Calculated properties

In3Sr2 [#64] was studied in r2SCAN meta-GGA, where its mean Bader effective charge QB of Sr equals 1.32 e and its mean Bader effective charge QB of In equals -0.88 e. Within r2SCAN+U, CuO4PtZn [#74] is found to have a mean Bader effective charge QB of Cu of 1.22 e, a mean Bader effective charge QB of Zn of 1.34 e, a mean Bader effective charge QB of Pt of 1.61 e and a mean Bader effective charge QB of O of -1.04 e. In7Pd4Y3 [#12] was studied in r2SCAN meta-GGA, where its mean Bader effective charge QB of Y equals 1.71 e, its mean Bader effective charge QB of Pd equals -1.21 e and its mean Bader effective charge QB of In equals -0.04 e. CuRh2Sr [#160] was studied in r2SCAN meta-GGA, where its mean Bader effective charge QB of Sr equals 1.41 e, its mean Bader effective charge QB of Rh equals -0.61 e and its mean Bader effective charge QB of Cu equals -0.19 e.